Computed values

## monoclinic Ni4 Sc2 Zr3 (space group P2_1/c)
r²SCAN results
mean Bader basin volume (Sc): 11.9 Å³
mean Bader basin volume (Zr): 15.8 Å³
mean Bader basin volume (Ni): 21.6 Å³

## cubic Ga7 Ir3 (space group Im-3m)
r²SCAN results
mean Bader basin volume (Ir): 21.8 Å³
mean Bader basin volume (Ga): 14.7 Å³

## monoclinic C8H8BrNO2 (space group P2_1)
r2SCAN+rVV10 results
mean Bader basin volume (C): 9.3 Å³
mean Bader basin volume (H): 5.6 Å³
mean Bader basin volume (O): 15.2 Å³
mean Bader basin volume (N): 16.8 Å³
mean Bader basin volume (Br): 35.3 Å³

## cubic Ga1 Nb1 Rh1 Ru1 (space group F-43m)
r²SCAN results
mean Bader basin volume (Nb): 12.5 Å³
mean Bader basin volume (Ru): 17.4 Å³
mean Bader basin volume (Rh): 17.0 Å³
mean Bader basin volume (Ga): 12.3 Å³

## Ba7Nb(BO3)6 (space group R-3)
r²SCAN results
mean Bader basin volume (Ba): 24.2 Å³
mean Bader basin volume (Nb): 10.8 Å³
mean Bader basin volume (B): 1.7 Å³
mean Bader basin volume (O): 16.0 Å³

## monoclinic Nd(NO3)(SO4)·3H2O (space group P2_1/m)
r2SCAN+rVV10 results
mean Bader basin volume (N): 5.6 Å³
mean Bader basin volume (H): 1.8 Å³
mean Bader basin volume (Nd): 15.5 Å³
mean Bader basin volume (S): 3.5 Å³
mean Bader basin volume (O): 15.3 Å³

## orthorhombic Bi1 In1 La2 O7 (space group Imma)
r²SCAN results
mean Bader basin volume (La): 18.4 Å³
mean Bader basin volume (Bi): 12.9 Å³
mean Bader basin volume (In): 12.2 Å³
mean Bader basin volume (O): 14.4 Å³

## orthorhombic Ba1 Cu2 Se4 Sn1 (space group Ama2)
r2SCAN+rVV10 results
mean Bader basin volume (Ba): 27.1 Å³
mean Bader basin volume (Cu): 15.2 Å³
mean Bader basin volume (Sn): 21.6 Å³
mean Bader basin volume (Se): 32.1 Å³

## MnNiZn2 (space group Fm-3m)
r²SCAN results
mean Bader basin volume (Mn): 11.8 Å³
mean Bader basin volume (Ni): 13.4 Å³
mean Bader basin volume (Zn): 12.8 Å³

## ZrNb2Sb (space group Cmcm)
r²SCAN results
mean Bader basin volume (Zr): 16.9 Å³
mean Bader basin volume (Nb): 18.1 Å³
mean Bader basin volume (Sb): 28.1 Å³

## tetragonal Br4 Cl2 Pd1 Rb2 (space group I4/mmm)
r2SCAN+rVV10 results
mean Bader basin volume (Rb): 27.0 Å³
mean Bader basin volume (Pd): 13.6 Å³
mean Bader basin volume (Br): 33.7 Å³
mean Bader basin volume (Cl): 29.6 Å³

## Ca7Ni4Sn13 (space group P4/m)
r²SCAN results
mean Bader basin volume (Ca): 14.8 Å³
mean Bader basin volume (Ni): 17.5 Å³
mean Bader basin volume (Sn): 31.0 Å³

## Na4Sc3NpSe8 (space group R-3m)
r²SCAN results
mean Bader basin volume (Na): 9.6 Å³
mean Bader basin volume (Sc): 11.1 Å³
mean Bader basin volume (Np): 21.0 Å³
mean Bader basin volume (Se): 36.6 Å³

## Sr3Ag4Zn2 (space group C2/m)
r²SCAN results
mean Bader basin volume (Sr): 20.8 Å³
mean Bader basin volume (Ag): 31.0 Å³
mean Bader basin volume (Zn): 24.9 Å³

## tetragonal Br5 Cl1 Cs2 U1 (space group I4mm)
r2SCAN+U results
mean Bader basin volume (Cs): 40.9 Å³
mean Bader basin volume (U): 19.7 Å³
mean Bader basin volume (Br): 41.4 Å³
mean Bader basin volume (Cl): 36.6 Å³

## MgRhAsO6 (space group P-31c)
r²SCAN results
mean Bader basin volume (Mg): 4.9 Å³
mean Bader basin volume (Rh): 10.3 Å³
mean Bader basin volume (As): 5.8 Å³
mean Bader basin volume (O): 12.1 Å³

## monoclinic Al5 La4 Ni2 (space group P2/m)
r²SCAN results
mean Bader basin volume (La): 23.7 Å³
mean Bader basin volume (Ni): 20.2 Å³
mean Bader basin volume (Al): 25.2 Å³

## Cu3HfTe4 (space group P-43m)
r2SCAN+rVV10 results
mean Bader basin volume (Cu): 16.5 Å³
mean Bader basin volume (Hf): 15.0 Å³
mean Bader basin volume (Te): 35.6 Å³

## rhombohedral At5 Cu1 Li4 (space group R3m)
r2SCAN+rVV10 results
mean Bader basin volume (Li): 4.2 Å³
mean Bader basin volume (Cu): 19.1 Å³
mean Bader basin volume (At): 60.3 Å³

## Hg2SiO4 (space group Fddd)
r2SCAN+rVV10 results
mean Bader basin volume (Hg): 19.2 Å³
mean Bader basin volume (Si): 2.9 Å³
mean Bader basin volume (O): 13.8 Å³

## Ca2RhAs2 (space group C2/m)
r²SCAN results
mean Bader basin volume (Ca): 14.2 Å³
mean Bader basin volume (Rh): 21.1 Å³
mean Bader basin volume (As): 29.1 Å³

## monoclinic Li3 O6 Ru2 (space group C2/m)
r²SCAN results
mean Bader basin volume (Li): 2.9 Å³
mean Bader basin volume (Ru): 10.1 Å³
mean Bader basin volume (O): 12.7 Å³

## monoclinic Ca1 Ga4 Mg2 (space group C2/c)
r²SCAN results
mean Bader basin volume (Ca): 14.8 Å³
mean Bader basin volume (Mg): 7.7 Å³
mean Bader basin volume (Ga): 28.8 Å³

## monoclinic Pu2 Se6 Tl3 Y1 (space group C2/m)
r2SCAN+rVV10 results
mean Bader basin volume (Tl): 31.0 Å³
mean Bader basin volume (Y): 15.4 Å³
mean Bader basin volume (Pu): 21.6 Å³
mean Bader basin volume (Se): 33.6 Å³